Relaxed structures from a DFT study of a free-standing (100) film of 5 cation layers cut from tetragonal (P42/nmc) Hf0.5Zr0.5O2; indexed on a 3.6 × 3.6 × 5.2 Å cell, Hf and Zr in alternate planes, bare

They can include metastable forms, forms that only their symmetry keeps from distorting, and reference structures, such as a clean host or a free molecule. Many lattices were held, and may come from another functional. Learned potentials proposed many of the starting structures, and made any amorphous part.

A film (5 Hf, 20 O and 5 Zr atoms), relaxed in r2SCAN+rVV10:
30
Lattice="5.1805 0 0 0 7.1601 0 0 0 22.4" pbc="T T F"
O 3.295 5.359 7.013
O 1.066 1.491 7.33
O 3.515 1.838 7.638
Zr 2.482 3.729 7.743
O 1.03 5.42 7.826
Hf 2.365 7.112 7.794
Hf 5.054 1.754 8.952
O 3.813 3.831 9.323
O 3.837 6.943 9.273
O 1.214 3.325 9.421
O 1.247 0.225 9.562
Zr 0.151 5.362 9.607
O 1.797 5.329 10.82
O 4.215 1.784 10.926
Zr 2.76 0 11.2
Hf 2.772 3.581 11.199
O 4.215 5.376 11.473
O 1.798 1.832 11.579
Zr 0.151 1.799 12.792
O 1.247 6.936 12.837
O 1.214 3.836 12.978
O 3.837 0.218 13.126
O 3.813 3.33 13.077
Hf 5.054 5.407 13.448
Hf 2.365 0.05 14.605
O 1.029 1.742 14.573
Zr 2.481 3.432 14.657
O 3.515 5.324 14.76
O 1.066 5.671 15.069
O 3.294 1.802 15.387

A film (5 Hf, 20 O and 5 Zr atoms), relaxed in r2SCAN+rVV10:
30
Lattice="5.1805 0 0 0 7.1601 0 0 0 22.4" pbc="T T F"
O 3.356 1.775 6.979
O 1.107 5.71 7.319
Zr 2.555 3.389 7.746
O 3.548 5.312 7.653
Hf 2.427 0.063 7.795
O 1.098 1.748 7.838
Zr 5.119 5.396 8.935
O 3.904 0.245 9.276
O 3.889 3.283 9.315
O 1.289 3.803 9.424
Hf 0.227 1.786 9.635
O 1.309 6.964 9.567
O 1.859 1.828 10.853
O 4.29 5.368 10.935
Hf 2.841 3.576 11.2
Zr 2.829 7.156 11.2
O 4.29 1.785 11.466
O 1.86 5.324 11.548
O 1.31 0.189 12.833
Hf 0.228 5.367 12.766
O 1.29 3.35 12.977
O 3.89 3.869 13.084
O 3.904 6.908 13.125
Zr 5.12 1.756 13.465
O 1.099 5.404 14.562
Hf 2.427 7.091 14.605
O 3.547 1.841 14.748
Zr 2.557 3.766 14.653
O 1.105 1.441 15.081
O 3.358 5.379 15.421
